DFT results

zinc-blende GaP [F-43m], oxygen on the phosphorus site, net charge +1 e
functional: DFT-PBEsol
shortest O–Ga distance around O (×3): 2.04 Å
O–Ga distance (4th nearest Ga atom): 3.07 Å

gaseous TaCl3(OEt), name: trichloro(ethoxo)tantalum
functional: ωB97M-V//ωB97X-D3(BJ)
remark: not checked against measurements; spin-contaminated
EA_ad: 1.62 eV
anion vertical electron detachment energy (VEDE): 2.46 eV